Formula, Case, Theory, Hirshfeld charge on Be [e], Hirshfeld charge on O [e]
gaseous BeO, name: beryllium monoxide, ωB97X-D3(BJ), 0.60, -0.60